Compound & Space group & System & Method & Remark & Result \\
\hline
rhombohedral Li3SbS3Te & R3m & - & DFT (PBEsol) & - & formation energy -0.69 eV/atom \\
orthorhombic TiGeO4 & Cmmm & - & PET-OMAD-S (machine-learned potential) & without LO-TO splitting & highest phonon wavenumber at q = 0 (without LO–TO splitting) 789 cm^-1 \\
Tl2In3Cl2Br3 & Cm & - & PET-MAD-S 1.6 (machine-learned potential) & - & Debye temperature derived from elastic moduli 101.5 K \\
cubic CuTeF6 & Fm-3m & - & SevenNet-0 (machine-learned potential) & - & B0 72 GPa \\
rhombohedral Ta2Mo3 & R-3m & - & DFT (r2SCAN) & - & formation energy -0.18 eV/atom \\
In2BiSbS6 & Pmn21 & - & DFT (r2SCAN) & - & min. optical phonon freq. at Γ (imag. as negative) 22.91 cm^-1 \\
tetragonal LaOF & P4/nmm & - & MACE-MPA-0 (machine-learned potential) & - & min. optical phonon freq. at Γ (imag. as negative) 75.60 cm^-1 \\
monoclinic KRbTl2O2 & Cm & - & DFT (PBEsol) & without LO-TO splitting & highest phonon wavenumber at q = 0 (without LO–TO splitting) 357 cm^-1 \\
hexagonal Sb2Te & P-3m1 & - & r²SCAN+D3(BJ) & - & calculated electronic band gap 0.00 eV \\
NiAu2Zn & Fm-3m & - & LAK & - & mean atomic volume 15.7 A^3/atom \\
orthorhombic WTiSi & Pmmn & on the lattice of WMoSi & DFT (r2SCAN) & - & electron-phonon resistivity at 300 K 60.1 uOhm cm \\
hexagonal TaRhCo & P63/mmc & +3% biaxial strain in the (0001) plane & DFT (PBEsol) & - & DOS near EF (about ±0.2 eV) 0.985 states/eV per atom; E_strain 40.87 meV/atom; mean biaxial stress (tension positive) 15.35 GPa \\